First-principles data

Q: What does PBEsol ΔSCF on r2SCAN+rVV10 geometries give for a surface Zr atom (bonded to 6 O, and to O of the adsorbate; 1.4 Å below the adsorbate-free surface's top heavy atom) beside reacted SiMe3(OMe) (split into C3H9Si (on O) and CH3O (on Zr)) on clean monoclinic ZrO₂(1̄11) slab (adsorbed at an areal density of 0.75/nm²) (remark: its lab check passed, but had no case like this; its calibration, in a metal, may not carry over; other products may be lower; less sure for a transition metal in a compound)?
A: The core-level Zr 3d5/2 binding energy (from the vacuum level of the adsorbate-free surface, calibrated to one measured line) is 186.44 eV.